Relaxed structures from a DFT study of these cases:
- H2 adsorbed on a full inhibitor layer of benzotriazole (bound by benzotriazole → C6H4N3* + ½ H2; 5.0 per nm²) on bare TiN(100)
- the reaction C6H4N3* + H2 → benzotriazole + H* at a full inhibitor layer of benzotriazole (bound by benzotriazole → C6H4N3* + ½ H2; 5.0 per nm²) on bare TiN(100)

They can include metastable forms and reference structures, such as a clean host or a free molecule. Learned potentials proposed many of the starting structures, and made any amorphous part.

A slab (C54H36N107Ti80), relaxed in r2SCAN+rVV10 with the first 80 atoms held:
277
Lattice="13.3585 0 0 0 13.3585 0 0 0 30" pbc="T T F"
N 0 0 6
N 6.679 0 6
Ti 4.676 0.668 6
Ti 11.355 0.668 6
N 2.672 1.336 6
N 9.351 1.336 6
Ti 0.668 2.004 6
Ti 7.347 2.004 6
N 5.343 2.672 6
N 12.023 2.672 6
Ti 3.34 3.34 6
Ti 10.019 3.34 6
N 1.336 4.008 6
N 8.015 4.008 6
Ti 6.011 4.676 6
Ti 12.691 4.676 6
N 4.008 5.343 6
N 10.687 5.343 6
Ti 2.004 6.011 6
Ti 8.683 6.011 6
N 0 6.679 6
N 6.679 6.679 6
Ti 4.676 7.347 6
Ti 11.355 7.347 6
N 2.672 8.015 6
N 9.351 8.015 6
Ti 0.668 8.683 6
Ti 7.347 8.683 6
N 5.343 9.351 6
N 12.023 9.351 6
Ti 3.34 10.019 6
Ti 10.019 10.019 6
N 1.336 10.687 6
N 8.015 10.687 6
Ti 6.011 11.355 6
Ti 12.691 11.355 6
N 4.008 12.023 6
N 10.687 12.023 6
Ti 2.004 12.691 6
Ti 8.683 12.691 6
Ti 0 0 8.112
Ti 6.679 0 8.112
N 4.676 0.668 8.112
N 11.355 0.668 8.112
Ti 2.672 1.336 8.112
Ti 9.351 1.336 8.112
N 0.668 2.004 8.112
N 7.347 2.004 8.112
Ti 5.343 2.672 8.112
Ti 12.023 2.672 8.112
N 3.34 3.34 8.112
N 10.019 3.34 8.112
Ti 1.336 4.008 8.112
Ti 8.015 4.008 8.112
N 6.011 4.676 8.112
N 12.691 4.676 8.112
Ti 4.008 5.343 8.112
Ti 10.687 5.343 8.112
N 2.004 6.011 8.112
N 8.683 6.011 8.112
Ti 0 6.679 8.112
Ti 6.679 6.679 8.112
N 4.676 7.347 8.112
N 11.355 7.347 8.112
Ti 2.672 8.015 8.112
Ti 9.351 8.015 8.112
N 0.668 8.683 8.112
N 7.347 8.683 8.112
Ti 5.343 9.351 8.112
Ti 12.023 9.351 8.112
N 3.34 10.019 8.112
N 10.019 10.019 8.112
Ti 1.336 10.687 8.112
Ti 8.015 10.687 8.112
N 6.011 11.355 8.112
N 12.691 11.355 8.112
Ti 4.008 12.023 8.112
Ti 10.687 12.023 8.112
N 2.004 12.691 8.112
N 8.683 12.691 8.112
N 6.688 0.009 10.247
Ti 4.697 0.665 10.223
Ti 11.337 0.664 10.236
N 2.68 1.33 10.243
Ti 0.667 2.011 10.204
Ti 7.355 2.023 10.23
N 5.342 2.678 10.246
N 12.016 2.661 10.244
Ti 10.013 3.34 10.246
Ti 3.346 3.363 10.241
Ti 6.01 4.694 10.241
Ti 12.697 4.662 10.227
Ti 8.663 6.005 10.243
Ti 11.358 7.335 10.229
Ti 4.667 7.358 10.239
N 9.344 8.007 10.237
Ti 0.651 8.678 10.247
Ti 7.338 8.681 10.236
Ti 3.338 10.026 10.23
Ti 10.026 10.016 10.222
N 8.018 10.684 10.243
Ti 12.679 11.328 10.248
Ti 6.016 11.362 10.221
Ti 2.013 12.657 10.24
Ti 8.691 12.697 10.223
N 13.357 13.344 10.246
N 9.354 1.343 10.261
N 1.345 4.002 10.268
N 8.013 4.018 10.275
N 10.678 5.335 10.256
N 4.003 5.354 10.266
Ti 1.997 6.002 10.251
N 0.002 6.667 10.264
N 6.671 6.693 10.279
N 2.659 8.014 10.257
N 12.019 9.34 10.27
N 5.343 9.361 10.261
N 1.326 10.677 10.264
N 4.015 12.028 10.251
N 10.692 12.02 10.26
Ti 2.682 1.322 12.235
N 0.706 1.931 12.206
N 7.349 2.019 12.204
N 12.71 4.629 12.212
N 6.002 4.706 12.224
N 11.363 7.317 12.213
N 3.342 10.041 12.206
N 10.03 10.003 12.2
N 8.7 12.695 12.204
Ti 0 13.333 12.24
Ti 12.033 2.653 12.335
N 4.636 7.417 12.273
Ti 9.328 7.996 12.328
N 0.607 8.648 12.295
N 6.074 11.392 12.254
Ti 6.717 0.003 12.367
N 4.692 0.672 12.384
N 11.355 0.66 12.387
Ti 9.352 1.374 12.415
Ti 5.332 2.655 12.353
N 3.342 3.33 12.401
N 10.016 3.339 12.41
Ti 1.354 3.982 12.398
Ti 7.971 4.045 12.437
Ti 10.679 5.329 12.362
Ti 4.014 5.354 12.392
N 1.994 6.003 12.425
N 8.664 6.013 12.409
Ti 13.35 6.638 12.41
Ti 6.651 6.74 12.443
Ti 2.648 8.011 12.359
N 7.335 8.702 12.407
Ti 11.99 9.323 12.424
Ti 5.325 9.4 12.389
Ti 1.331 10.688 12.393
Ti 8.028 10.677 12.352
N 12.679 11.339 12.419
Ti 10.675 12.034 12.403
Ti 4.013 12.061 12.384
N 2.005 12.689 12.41
N 12.882 2.718 14.297
N 5.998 2.988 14.322
N 11.473 5.557 14.336
N 10.004 8.223 14.275
N 2.332 8.781 14.339
N 8.773 10.975 14.332
N 7.494 0.34 14.353
N 8.621 1.107 14.41
N 4.722 5.795 14.377
N 1.741 10.005 14.394
N 4.987 10.252 14.384
N 4.417 11.499 14.38
N 9.941 11.671 14.416
N 0.718 3.333 14.452
N 7.123 3.734 14.467
N 12.7 6.128 14.454
N 5.835 6.566 14.503
N 11.188 8.826 14.526
N 12.576 1.896 15.263
N 9.46 7.629 15.291
N 5.442 2.629 15.443
N 11.067 4.953 15.413
N 4.132 5.539 15.504
N 2.746 8.351 15.49
N 8.369 10.49 15.465
N 7.105 13.262 15.51
N 5.409 9.893 15.551
H 3.658 0.597 15.722
C 8.925 1.2 15.733
C 1.191 2.889 15.653
C 13.096 5.857 15.729
C 1.8 10.375 15.695
C 10.282 11.635 15.728
C 4.506 11.946 15.656
C 7.262 3.897 15.811
C 5.924 6.843 15.838
H 10.54 2.624 15.931
C 11.399 8.599 15.858
H 0.966 12.379 15.851
H 3.082 3.882 16.013
H 1.75 6.633 15.994
H 12.081 12.818 15.958
H 8.95 5.214 16.125
H 7.536 8.256 16.13
C 0.217 2.004 16.173
C 12.045 5.128 16.334
C 10.294 7.851 16.332
C 4.113 13.139 16.268
C 7.977 0.409 16.42
C 9.885 1.932 16.433
C 2.334 3.201 16.394
C 6.212 3.167 16.421
C 0.904 6.135 16.445
C 2.406 9.303 16.393
H 13.258 9.538 16.421
C 5.135 10.918 16.396
C 9.283 10.878 16.386
C 1.373 11.52 16.372
C 11.348 12.186 16.442
C 4.855 6.163 16.463
C 8.167 4.63 16.585
C 6.773 7.657 16.598
C 12.418 8.95 16.742
C 0.318 1.459 17.458
C 4.363 13.245 17.618
C 2.415 2.664 17.66
C 12.103 4.709 17.666
C 10.17 7.458 17.668
C 1.522 11.516 17.742
C 8.031 0.242 17.808
C 9.929 1.751 17.798
C 6.095 3.08 17.812
C 0.941 5.724 17.759
C 4.655 6.197 17.848
C 2.539 9.308 17.783
C 9.336 10.625 17.759
C 5.382 11.045 17.765
C 11.388 11.918 17.794
H 12.885 0.838 17.853
C 8.02 4.547 17.951
H 9.293 6.919 17.995
C 6.559 7.69 17.957
C 12.307 8.529 18.05
H 4.056 0.786 18.132
H 11.265 4.189 18.111
C 1.425 1.813 18.194
H 8.564 10.042 18.243
H 5.33 2.469 18.267
H 3.261 2.934 18.28
H 3.864 5.617 18.305
H 1.825 5.938 18.346
H 3.008 8.477 18.296
H 5.844 10.239 18.319
H 1.234 12.397 18.299
H 7.316 12.968 18.311
H 10.674 2.281 18.378
C 13.239 5.024 18.371
C 2.076 10.424 18.442
C 10.405 11.144 18.445
C 4.981 12.219 18.361
H 12.207 12.301 18.388
C 9.03 0.905 18.477
C 11.197 7.797 18.515
C 7.013 3.771 18.562
H 8.712 5.08 18.592
C 5.525 6.964 18.586
H 7.21 8.3 18.574
H 13.101 8.781 18.742
H 1.54 1.444 19.207
H 13.33 4.729 19.41
H 5.135 12.363 19.425
H 2.168 10.49 19.52
H 10.503 10.964 19.509
H 9.122 0.794 19.552
H 6.968 3.728 19.644
H 11.159 7.502 19.558
H 5.423 7.012 19.664

A slab (C54H38N107Ti80), relaxed in r2SCAN+rVV10 with the first 80 atoms held:
279
Lattice="13.3585 0 0 0 13.3585 0 0 0 30" pbc="T T F"
N 0 0 6
N 6.679 0 6
Ti 4.676 0.668 6
Ti 11.355 0.668 6
N 2.672 1.336 6
N 9.351 1.336 6
Ti 0.668 2.004 6
Ti 7.347 2.004 6
N 5.343 2.672 6
N 12.023 2.672 6
Ti 3.34 3.34 6
Ti 10.019 3.34 6
N 1.336 4.008 6
N 8.015 4.008 6
Ti 6.011 4.676 6
Ti 12.691 4.676 6
N 4.008 5.343 6
N 10.687 5.343 6
Ti 2.004 6.011 6
Ti 8.683 6.011 6
N 0 6.679 6
N 6.679 6.679 6
Ti 4.676 7.347 6
Ti 11.355 7.347 6
N 2.672 8.015 6
N 9.351 8.015 6
Ti 0.668 8.683 6
Ti 7.347 8.683 6
N 5.343 9.351 6
N 12.023 9.351 6
Ti 3.34 10.019 6
Ti 10.019 10.019 6
N 1.336 10.687 6
N 8.015 10.687 6
Ti 6.011 11.355 6
Ti 12.691 11.355 6
N 4.008 12.023 6
N 10.687 12.023 6
Ti 2.004 12.691 6
Ti 8.683 12.691 6
Ti 0 0 8.112
Ti 6.679 0 8.112
N 4.676 0.668 8.112
N 11.355 0.668 8.112
Ti 2.672 1.336 8.112
Ti 9.351 1.336 8.112
N 0.668 2.004 8.112
N 7.347 2.004 8.112
Ti 5.343 2.672 8.112
Ti 12.023 2.672 8.112
N 3.34 3.34 8.112
N 10.019 3.34 8.112
Ti 1.336 4.008 8.112
Ti 8.015 4.008 8.112
N 6.011 4.676 8.112
N 12.691 4.676 8.112
Ti 4.008 5.343 8.112
Ti 10.687 5.343 8.112
N 2.004 6.011 8.112
N 8.683 6.011 8.112
Ti 0 6.679 8.112
Ti 6.679 6.679 8.112
N 4.676 7.347 8.112
N 11.355 7.347 8.112
Ti 2.672 8.015 8.112
Ti 9.351 8.015 8.112
N 0.668 8.683 8.112
N 7.347 8.683 8.112
Ti 5.343 9.351 8.112
Ti 12.023 9.351 8.112
N 3.34 10.019 8.112
N 10.019 10.019 8.112
Ti 1.336 10.687 8.112
Ti 8.015 10.687 8.112
N 6.011 11.355 8.112
N 12.691 11.355 8.112
Ti 4.008 12.023 8.112
Ti 10.687 12.023 8.112
N 2.004 12.691 8.112
N 8.683 12.691 8.112
N 6.687 0.008 10.246
Ti 4.685 0.666 10.231
Ti 11.337 0.666 10.235
N 2.679 1.33 10.221
Ti 0.679 2.007 10.212
Ti 7.357 2.02 10.227
N 5.342 2.677 10.241
N 12.019 2.661 10.245
Ti 10.011 3.341 10.245
Ti 6.008 4.697 10.238
Ti 12.695 4.661 10.228
Ti 8.663 6.005 10.245
Ti 11.356 7.335 10.23
Ti 4.668 7.362 10.238
N 9.343 8.007 10.237
Ti 0.651 8.675 10.245
Ti 7.337 8.68 10.236
Ti 3.337 10.027 10.231
Ti 10.025 10.015 10.221
N 8.017 10.684 10.242
Ti 12.679 11.328 10.246
Ti 6.015 11.363 10.221
Ti 8.695 12.697 10.222
N -0.001 13.345 10.248
N 9.354 1.343 10.26
Ti 3.34 3.348 10.252
N 1.343 4.003 10.271
N 8.012 4.018 10.276
N 10.677 5.335 10.255
N 4 5.352 10.264
Ti 1.997 6.003 10.251
N 0.001 6.666 10.265
N 6.67 6.693 10.278
N 2.658 8.015 10.258
N 12.019 9.34 10.27
N 5.343 9.362 10.26
N 1.327 10.68 10.262
N 4.015 12.027 10.257
N 10.693 12.02 10.26
Ti 2.021 12.671 10.255
N 0.7 1.938 12.213
N 7.349 2.018 12.202
N 12.708 4.63 12.214
N 6 4.706 12.223
N 11.362 7.318 12.214
N 3.344 10.043 12.209
N 10.029 10.003 12.2
N 8.7 12.694 12.202
Ti 13.352 13.334 12.239
Ti 2.689 1.317 12.264
Ti 5.335 2.656 12.337
Ti 12.036 2.652 12.338
N 4.636 7.417 12.272
Ti 9.328 7.993 12.328
N 0.605 8.647 12.292
Ti 8.028 10.675 12.35
N 6.073 11.391 12.259
Ti 6.716 0.004 12.367
N 4.701 0.667 12.374
N 11.355 0.66 12.388
Ti 9.353 1.376 12.413
N 3.343 3.342 12.397
N 10.014 3.34 12.41
Ti 1.347 3.986 12.402
Ti 7.967 4.043 12.436
Ti 4.011 5.349 12.389
Ti 10.678 5.325 12.363
N 1.991 6.005 12.426
N 8.663 6.011 12.409
Ti 13.346 6.643 12.413
Ti 6.646 6.738 12.443
Ti 2.648 8.011 12.361
N 7.335 8.701 12.406
Ti 11.988 9.326 12.423
Ti 5.326 9.403 12.391
Ti 1.331 10.693 12.388
N 12.677 11.339 12.419
Ti 10.674 12.036 12.405
Ti 4.022 12.052 12.399
N 2.003 12.677 12.407
N 7.498 0.342 14.349
H 2.502 1.058 14.329
H 3.045 1.592 14.329
N 12.872 2.724 14.307
N 5.971 2.975 14.309
N 11.465 5.557 14.338
N 10.003 8.221 14.273
N 2.327 8.793 14.343
N 8.769 10.97 14.328
N 8.624 1.11 14.41
N 4.706 5.793 14.372
N 1.727 10.014 14.381
N 5.002 10.244 14.385
N 4.442 11.496 14.434
N 9.933 11.674 14.419
N 0.694 3.361 14.482
N 7.096 3.712 14.471
N 12.686 6.138 14.458
N 5.828 6.548 14.508
N 11.181 8.836 14.528
N 12.552 1.912 15.275
N 9.462 7.62 15.287
N 5.394 2.615 15.422
N 11.058 4.956 15.417
N 4.102 5.544 15.494
N 2.741 8.385 15.502
N 5.439 9.833 15.528
N 8.36 10.481 15.458
N 7.104 13.266 15.505
C 8.922 1.205 15.734
C 1.135 2.948 15.708
C 13.077 5.881 15.738
C 1.776 10.404 15.675
C 10.264 11.64 15.734
C 4.553 11.886 15.733
C 7.221 3.867 15.816
C 5.913 6.816 15.845
H 0.909 12.396 15.796
H 3.728 0.537 15.944
H 10.527 2.638 15.941
C 11.387 8.613 15.862
H 1.719 6.686 16.013
H 12.046 12.845 15.981
H 3.029 3.928 16.082
H 8.922 5.162 16.15
C 0.168 2.049 16.21
H 7.56 8.181 16.157
C 12.031 5.145 16.342
C 10.29 7.851 16.331
C 1.332 11.553 16.331
C 7.971 0.415 16.418
C 9.875 1.942 16.44
C 6.157 3.144 16.411
C 2.39 9.347 16.39
H 13.227 9.585 16.436
C 5.187 10.823 16.419
C 9.266 10.876 16.385
C 4.181 13.044 16.425
C 2.277 3.247 16.457
C 0.876 6.18 16.461
C 4.827 6.154 16.459
C 11.317 12.203 16.459
C 8.126 4.587 16.601
C 6.779 7.6 16.617
C 12.395 8.983 16.751
C 0.265 1.487 17.488
C 2.366 2.677 17.709
C 12.086 4.731 17.676
C 10.166 7.454 17.665
C 1.473 11.571 17.702
C 8.016 0.252 17.806
C 9.91 1.764 17.805
C 6.025 3.052 17.801
C 0.909 5.778 17.778
C 4.618 6.184 17.843
C 2.517 9.376 17.78
C 9.307 10.624 17.758
C 5.459 10.882 17.789
C 11.345 11.938 17.811
C 4.442 13.082 17.776
H 12.832 0.856 17.869
C 7.962 4.504 17.965
H 9.301 6.891 17.987
C 6.562 7.622 17.975
H 11.254 4.202 18.119
C 12.28 8.564 18.06
C 1.374 1.821 18.23
H 5.251 2.445 18.244
H 8.536 10.034 18.235
H 1.17 12.455 18.246
H 4.139 0.598 18.337
H 3.219 2.925 18.329
H 3.81 5.619 18.29
H 2.995 8.559 18.308
H 5.926 10.047 18.291
H 7.298 12.978 18.306
H 10.648 2.301 18.389
C 13.214 5.065 18.387
H 1.785 6.011 18.37
C 2.039 10.497 18.42
H 12.154 12.333 18.414
C 9.009 0.918 18.481
C 11.181 7.813 18.519
C 10.365 11.154 18.454
C 5.068 12.019 18.457
C 6.941 3.736 18.562
H 8.65 5.033 18.615
C 5.504 6.92 18.593
H 7.232 8.2 18.602
H 13.065 8.833 18.757
H 1.49 1.43 19.235
H 13.303 4.775 19.427
H 2.127 10.58 19.497
H 10.454 10.977 19.52
H 5.24 12.104 19.525
H 9.094 0.81 19.556
H 6.883 3.69 19.644
H 11.144 7.516 19.561
H 5.399 6.96 19.671

A slab (C54H36N107Ti80), relaxed in r2SCAN+rVV10 with the first 80 atoms held:
277
Lattice="13.3585 0 0 0 13.3585 0 0 0 30" pbc="T T F"
N 0 0 6
N 6.679 0 6
Ti 4.676 0.668 6
Ti 11.355 0.668 6
N 2.672 1.336 6
N 9.351 1.336 6
Ti 0.668 2.004 6
Ti 7.347 2.004 6
N 5.343 2.672 6
N 12.023 2.672 6
Ti 3.34 3.34 6
Ti 10.019 3.34 6
N 1.336 4.008 6
N 8.015 4.008 6
Ti 6.011 4.676 6
Ti 12.691 4.676 6
N 4.008 5.343 6
N 10.687 5.343 6
Ti 2.004 6.011 6
Ti 8.683 6.011 6
N 0 6.679 6
N 6.679 6.679 6
Ti 4.676 7.347 6
Ti 11.355 7.347 6
N 2.672 8.015 6
N 9.351 8.015 6
Ti 0.668 8.683 6
Ti 7.347 8.683 6
N 5.343 9.351 6
N 12.023 9.351 6
Ti 3.34 10.019 6
Ti 10.019 10.019 6
N 1.336 10.687 6
N 8.015 10.687 6
Ti 6.011 11.355 6
Ti 12.691 11.355 6
N 4.008 12.023 6
N 10.687 12.023 6
Ti 2.004 12.691 6
Ti 8.683 12.691 6
Ti 0 0 8.112
Ti 6.679 0 8.112
N 4.676 0.668 8.112
N 11.355 0.668 8.112
Ti 2.672 1.336 8.112
Ti 9.351 1.336 8.112
N 0.668 2.004 8.112
N 7.347 2.004 8.112
Ti 5.343 2.672 8.112
Ti 12.023 2.672 8.112
N 3.34 3.34 8.112
N 10.019 3.34 8.112
Ti 1.336 4.008 8.112
Ti 8.015 4.008 8.112
N 6.011 4.676 8.112
N 12.691 4.676 8.112
Ti 4.008 5.343 8.112
Ti 10.687 5.343 8.112
N 2.004 6.011 8.112
N 8.683 6.011 8.112
Ti 0 6.679 8.112
Ti 6.679 6.679 8.112
N 4.676 7.347 8.112
N 11.355 7.347 8.112
Ti 2.672 8.015 8.112
Ti 9.351 8.015 8.112
N 0.668 8.683 8.112
N 7.347 8.683 8.112
Ti 5.343 9.351 8.112
Ti 12.023 9.351 8.112
N 3.34 10.019 8.112
N 10.019 10.019 8.112
Ti 1.336 10.687 8.112
Ti 8.015 10.687 8.112
N 6.011 11.355 8.112
N 12.691 11.355 8.112
Ti 4.008 12.023 8.112
Ti 10.687 12.023 8.112
N 2.004 12.691 8.112
N 8.683 12.691 8.112
N 6.688 0.009 10.247
Ti 4.696 0.665 10.223
Ti 11.337 0.664 10.236
N 2.68 1.33 10.243
Ti 0.667 2.011 10.204
Ti 7.356 2.023 10.23
N 5.343 2.678 10.246
N 12.016 2.661 10.244
Ti 10.013 3.34 10.246
Ti 3.346 3.362 10.241
Ti 6.01 4.695 10.241
Ti 12.696 4.662 10.227
Ti 8.663 6.005 10.244
Ti 11.356 7.335 10.23
Ti 4.667 7.358 10.24
N 9.343 8.007 10.237
Ti 0.652 8.679 10.246
Ti 7.337 8.681 10.236
Ti 3.338 10.026 10.23
Ti 10.025 10.016 10.222
N 8.018 10.685 10.242
Ti 12.678 11.327 10.247
Ti 6.015 11.362 10.221
Ti 2.013 12.657 10.24
Ti 8.691 12.698 10.223
N 13.356 13.344 10.246
N 9.354 1.343 10.261
N 1.344 4.002 10.268
N 8.013 4.018 10.276
N 10.677 5.335 10.255
N 4.002 5.354 10.266
Ti 1.996 6.002 10.25
N 0.002 6.667 10.264
N 6.67 6.693 10.279
N 2.659 8.014 10.257
N 12.019 9.34 10.27
N 5.343 9.361 10.261
N 1.326 10.677 10.263
N 4.014 12.028 10.251
N 10.691 12.02 10.26
Ti 2.682 1.323 12.235
N 0.706 1.932 12.207
N 7.349 2.018 12.204
N 12.71 4.629 12.213
N 6.001 4.707 12.225
N 11.362 7.318 12.214
N 3.341 10.041 12.206
N 10.029 10.004 12.2
N 8.699 12.695 12.204
Ti 0 13.333 12.239
Ti 12.034 2.653 12.335
N 4.635 7.417 12.273
Ti 9.327 7.995 12.328
N 0.606 8.647 12.294
N 6.074 11.392 12.254
Ti 6.716 0.004 12.367
N 4.691 0.672 12.383
N 11.355 0.659 12.386
Ti 9.352 1.373 12.415
Ti 5.331 2.655 12.352
N 3.342 3.331 12.4
N 10.016 3.34 12.41
Ti 1.353 3.982 12.399
Ti 7.971 4.044 12.438
Ti 10.679 5.329 12.362
Ti 4.013 5.353 12.392
N 1.993 6.003 12.425
N 8.664 6.012 12.408
Ti 13.35 6.639 12.412
Ti 6.649 6.739 12.444
Ti 2.648 8.012 12.36
N 7.334 8.703 12.407
Ti 11.988 9.323 12.425
Ti 5.325 9.401 12.39
Ti 1.329 10.688 12.391
Ti 8.028 10.677 12.351
N 12.678 11.338 12.419
Ti 10.676 12.035 12.405
Ti 4.011 12.061 12.383
N 2.004 12.689 12.409
N 12.882 2.72 14.297
N 5.994 2.988 14.32
N 11.469 5.559 14.334
N 10 8.225 14.273
N 2.327 8.783 14.339
N 8.77 10.976 14.329
N 7.493 0.342 14.352
N 8.622 1.106 14.41
N 4.716 5.796 14.377
N 1.735 10.008 14.388
N 4.983 10.255 14.386
N 4.413 11.501 14.378
N 9.938 11.673 14.417
N 0.717 3.335 14.456
N 7.121 3.729 14.468
N 12.696 6.13 14.456
N 5.831 6.563 14.505
N 11.182 8.83 14.529
N 12.57 1.901 15.263
N 9.451 7.632 15.288
N 5.426 2.64 15.438
N 11.059 4.958 15.411
N 4.119 5.548 15.502
N 2.734 8.358 15.495
N 8.359 10.495 15.462
N 7.096 13.274 15.51
N 5.4 9.897 15.556
H 3.65 0.603 15.711
C 8.92 1.206 15.733
C 1.182 2.896 15.662
C 13.087 5.862 15.734
C 1.785 10.382 15.688
C 10.271 11.641 15.731
C 4.497 11.952 15.653
C 7.251 3.899 15.812
C 5.914 6.847 15.839
H 0.95 12.386 15.829
H 10.541 2.624 15.932
C 11.386 8.606 15.862
H 3.07 3.891 16.034
H 1.739 6.641 16.008
H 12.067 12.827 15.969
H 8.948 5.204 16.133
H 7.532 8.251 16.134
C 0.205 2.013 16.179
C 12.033 5.136 16.335
C 10.28 7.856 16.332
C 4.103 13.146 16.261
C 7.965 0.424 16.421
C 9.879 1.939 16.435
C 2.32 3.211 16.411
C 6.191 3.18 16.418
C 2.388 9.313 16.393
H 13.24 9.552 16.436
C 5.123 10.925 16.398
C 9.268 10.887 16.386
C 1.354 11.53 16.356
C 0.891 6.144 16.456
C 4.838 6.175 16.461
C 11.331 12.197 16.451
C 8.155 4.63 16.589
C 6.762 7.66 16.6
C 12.399 8.962 16.752
C 0.297 1.472 17.466
C 4.348 13.256 17.611
C 2.391 2.679 17.68
C 12.083 4.72 17.669
C 10.149 7.467 17.667
C 1.496 11.533 17.727
C 8.009 0.268 17.81
C 9.913 1.768 17.801
C 6.06 3.105 17.809
C 0.919 5.738 17.771
C 4.628 6.219 17.845
C 2.511 9.324 17.784
C 9.311 10.64 17.761
C 5.365 11.055 17.767
C 11.361 11.935 17.804
H 12.86 0.852 17.857
C 7.995 4.558 17.955
H 9.272 6.925 17.99
C 6.54 7.702 17.958
H 4.04 0.798 18.122
H 11.243 4.202 18.111
C 12.281 8.544 18.06
C 1.397 1.83 18.21
H 8.536 10.059 18.242
H 5.285 2.505 18.261
H 3.229 2.954 18.308
H 3.831 5.645 18.299
H 2.977 8.496 18.303
H 5.824 10.25 18.325
H 1.204 12.416 18.279
H 7.286 13.002 18.313
H 10.657 2.3 18.381
C 13.215 5.039 18.38
H 1.799 5.956 18.363
C 2.046 10.443 18.435
C 4.962 12.23 18.359
H 12.176 12.324 18.403
C 9.005 0.933 18.481
C 11.17 7.81 18.521
C 10.375 11.164 18.452
C 6.975 3.797 18.563
H 8.685 5.092 18.598
C 5.497 6.986 18.584
H 7.191 8.311 18.576
H 13.069 8.801 18.757
H 1.504 1.464 19.226
H 13.301 4.747 19.42
H 5.113 12.378 19.423
H 2.131 10.514 19.513
H 10.465 10.99 19.518
H 9.089 0.831 19.557
H 6.918 3.763 19.644
H 11.126 7.518 19.564
H 5.388 7.041 19.661
